Simulation summary

r2SCAN+rVV10 gives one Cr atom on free-standing monolayer 1H-MoS2 with Nb in place of one Mo (at the transition state for passing through) a distance of closest approach between Cr and Nb atoms of 2.42 Å and an energy penalty for distorting the sheet of 4.51 eV.